First-principles data

BLYP+D3(BJ) run on monoclinic Bi₃Se₄Br (space group C2/m) finished: calculated smallest direct gap = 1.094 eV